Calculated properties

With r²SCAN+U, we obtain for Ba1 Ca1 Fe4 O7 in No. 9 an electron effective mass m* of 26.00 mₑ.